Computed values

## BaFe4O7 in P312
r2SCAN+U results
formation energy per atom: -1.98 eV atom⁻¹